The (110) surface of MnZnPd2 (Pmmm) (4.5 Å film) was studied in RPBE, where its D(E) averaged from about 0.2 eV below to about 0.2 eV above E<sub>F</sub> equals 0.394 states/eV per atom, its spin polarisation near the Fermi level equals -15.50 % and its maximum site-projected spin moment equals 4.316 μ_B.
Within LDA, IrPt<sub>3</sub> (No. 123) is found to have a D(E) averaged from about 0.2 eV below to about 0.2 eV above E<sub>F</sub> of 1.713 states/eV per atom.